Calculated properties

compound & symmetry & system & method & remark & result \\
\hline
4H-SiC & P63mc & vacancy of Si, 4H polytype, charge -3, spin 1/2, on the quasi-cubic site of Si, about Cs symmetry, nucleus: C with 3 Si at 1.78 to 1.79 Å, 3.39 Å from the atom with the most spin & DD-PBE0 on HSE06 geometries & rough, as it's sensitive to the k-mesh & isotropic HFCC for ¹³C 1.79 MHz; ¹³C anisotropic hyperfine parameter b (A∥ = a + 2b) 1.58 MHz \\
diamond (carbon) & - & O$_\text{C}$-V$_\text{C}$ complex, charge -1, spin 3/2, about Cs symmetry, nucleus: C with 4 C at 1.53 to 1.55 Å, 2.34 Å from the atom with the most spin, mean of 2 alike & HSE06 hybrid DFT & the ground state is unsure & isotropic HFCC for ¹³C 14.0 MHz; ¹³C anisotropic hyperfine parameter b (A∥ = a + 2b) 1.43 MHz; integrated spin magnetization in the atom's Voronoi volume 0.036 electrons; spin-up minus spin-down s occupation in the atom's PAW sphere 0.006 electrons; integrated p spin density inside the atomic PAW sphere 0.019 electrons \\